1. AlIn₆Sb₃As₄ [R3m]: mBEEF formation energy -0.03 eV atom⁻¹